Within r2SCAN, TbRu2P [Pnma, #62] (remark: 4f moments left out) is found to have a magnetic moment of 0.00 μ_B/atom.

Within r2SCAN, BaCdO2 [P3_221, #154] is found to have a magnetic moment of 0.00 μ_B/atom.

Mg24Zn4CrV3O32 [C2/m] was studied in r2SCAN+U, where its magnetic moment equals 0.00 μ_B/atom.

Within r2SCAN, Ba8Ge19WSi12O72 [Pm, #6] is found to have a magnetic moment of 0.00 μ_B/atom.

CaTc2O8 [P-3m1, #164] was studied in r2SCAN, where its magnetic moment equals 0.00 μ_B/atom.

Ca2Be3SnAs4 [R-3m, #166] was studied in r2SCAN+rVV10, where its magnetic moment equals 0.00 μ_B/atom.

Ni3Te4 [P-3m1, #164] was studied in r2SCAN (remark: the magnetic order is undecided), where its magnetic moment equals 0.00 μ_B/atom.

Li2Ca2SiTe [P21/c] was studied in r2SCAN, where its magnetic moment equals 0.00 μ_B/atom.

Cu2(HCO3)(NO3)3 [P-1] was studied in r2SCAN+U+rVV10 (remark: the magnetic order is undecided), where its magnetic moment equals 0.00 μ_B/atom.

Within r2SCAN, AgAu6Sc7O14 [P-1, #2] is found to have a magnetic moment of 0.00 μ_B/atom.

Within r2SCAN+U, Sr3Ti2O7 [Pmm2, #25] is found to have a magnetic moment of 0.00 μ_B/atom.

ZrSn3O8 [P2/m, #10] was studied in r2SCAN, where its magnetic moment equals 0.00 μ_B/atom.

Ca3Ga2N4 [I4_1/acd, #142] was studied in r2SCAN, where its magnetic moment equals 0.00 μ_B/atom.

ZnInAl4As5Te [Pmn2_1, #31] was studied in r2SCAN, where its magnetic moment equals 0.00 μ_B/atom.

Ac3Ta3N8 [P4/mbm, #127] was studied in r2SCAN, where its magnetic moment equals 0.00 μ_B/atom.

Within r2SCAN, Pd4Ag3Hg [C2/m, #12] is found to have a magnetic moment of 0.00 μ_B/atom.